First-principles data

[HSE] an O vacancy with added F near the interface of amorphous ZrO2 on amorphous SiO2, 0.3 Å into the amorphous ZrO2 from interface 1 (remark: one site in one model; a lower structure may be missing; not checked against measurements): E_B, positive when bound, relative to interstitial F 4.9 Å deep in amorphous SiO2, E_F = E_VBM of amorphous ZrO2 = 3.42 eV, binding energy (positive if bound) relative to interstitial F 4.9 Å into the amorphous SiO2, Fermi level at mid-gap of amorphous ZrO2 = 3.42 eV